Calculated properties

With MACE-MPA-0 (machine-learned potential), we obtain for iridium nickel silicide (IrNi3Si4) (space group Pm) (+2% biaxial strain parallel to (100)) a volume of 13.1 Å³ per atom. Calculations on Si2GeN4 (space group P21/m) ([100]–[010] shear strain: +2.4%) with DFT-PBE yield a mean electron mass of 0.42 electron masses. Calculations on Sn2Si3C4Ge (space group R3m) with DFT-PBEsol yield a lattice constant a of 3.417 Å, a lattice constant c of 42.70 Å, a density of 5.105 g/cm³, a mean distance to the nearest neighbour of 1.994 Å, a shortest distance from Ge to its first shell of neighbours of 2.260 Å and a longest distance from Ge to its first shell of neighbours of 2.260 Å. Calculations on zinc indium gallium oxide (Zn2InGaO5) (space group P63/mmc) (+1.5% biaxial strain parallel to (0001)) with DFT-PBE yield an energy relative to the unstrained cell of 3.713 meV/atom and a mean in-plane stress, positive in tension of 3.312 GPa. Calculations on WNbAl10 (space group P312) (-2% uniaxial strain along [0001]) with DFT-PBEsol yield an energy relative to the unstrained cell of 4.698 meV/atom and a uniaxial stress, positive in tension of -4.725 GPa. With DFT-PBEsol, we obtain for tungsten zirconium carbide (WZrC2) (space group R-3m) (fixed WTiC2 cell) a density of states within about 0.2 eV of the Fermi level of 0.251 states/eV per atom and a mean Fermi velocity of 6.857 10⁵ m/s. Calculations on cadmium mercury zinc sulfide (CdHgZn2S4) (space group P3m1) (+2% biaxial strain parallel to (0001)) with DFT-r2SCAN yield an energy relative to the unstrained cell of 5.514 meV/atom and a mean in-plane stress, positive in tension of 2.023 GPa. Calculations on LaGa3Te4 (space group I422) with PET-OMat-S (machine-learned potential) yield a lowest optical phonon at the zone centre (negative if imaginary) of -58.34 cm⁻¹. Calculations on yttrium aluminum nitride (Y5Al3N8) (space group C2/m) with HSEsol yield a calculated band gap of 1.96 eV. With DFT-HSE06, we obtain for InGaAl2S5O (space group P1) (-1.5% biaxial strain parallel to (001)) a calculated smallest direct gap of 2.745 eV. Calculations on Fe3Mn6GeSi2 (space group P-3m1) with DFT-PBEsol yield a lattice constant a of 3.934 Å, a lattice constant c of 9.645 Å, a density of 8.040 g/cm³, a mean distance to the nearest neighbour of 2.387 Å, a shortest distance from Mn to its first shell of neighbours of 2.375 Å and a longest distance from Mn to its first shell of neighbours of 2.828 Å. Calculations on Ge3Si5 (space group Amm2) (+3% biaxial strain in the (001) plane) with Tersoff (force field) yield a volume of 21.6 Å³ per atom. With DFT (LDA), we obtain for In6As5N (space group P31m) (+2.4% biaxial strain in (0001), no Poisson relaxation) an energy relative to the unstrained cell of 13.73 meV/atom and a mean in-plane stress, positive in tension of 3.451 GPa. Calculations on Y3GaO6 (space group Cmc21) (-0.5% uniaxial strain along [001]) with MACE-MPA-0+D3(BJ) (machine-learned potential) yield a volume of 13.4 Å³ per atom. Calculations on Al4PSb3 (space group Pmm2) with PET-OMAD-S (machine-learned potential) yield an energy of formation of -0.20 eV per atom. With revTPSS, we obtain for Sn3C2Ge (space group P3m1) (-1.2% biaxial strain parallel to (0001)) a density of states within about 0.4 eV of the Fermi level of 0.220 states/eV per atom. With DFT-PBE, we obtain for rutile (TiO2) an energy relative to the Pnma structure of 19.71 meV/atom. With DFT-PBE, we obtain for Li3VTe3S (space group R3m) an energy of formation of -0.76 eV per atom. With DFT (LDA), we obtain for CSi5 (space group Imm2) (at p = 2 GPa) a density of states within about 0.2 eV of the Fermi level of 0.074 states/eV per atom. Calculations on Sb4Se3Te3 (space group P-1) with PET-OMat-S+D3(BJ) (machine-learned potential) (remark: without LO-TO splitting) yield a top optical phonon of 182 cm⁻¹. With MACE-MPA-0 (machine-learned potential), we obtain for NaGdGa6 (space group P4/mmm) a volume of 19.6 Å³ per atom. Calculations on Nb4ZrN5 (space group R-3m) (on the lattice of Nb4TaN5) with DFT (LDA) yield a calculated band gap of 0.00 eV. Calculations on high quartz (SiO2) (-2% biaxial strain parallel to (11-20)) with non-SCC DFTB (tight binding) yield an energy relative to the unstrained cell of 6.983 meV/atom and a mean in-plane stress, positive in tension of -4.272 GPa. With PET-OMat-S (machine-learned potential), we obtain for Al2AsSb (space group Cm) a lowest optical phonon at the zone centre (negative if imaginary) of 45.01 cm⁻¹.